{"formula": "La2RuScO6", "sg": "P4/mmm", "xc": "PET-OMat-S (machine-learned potential)", "remark": "without LO-TO splitting", "highest zone-center phonon [cm-1]": 745}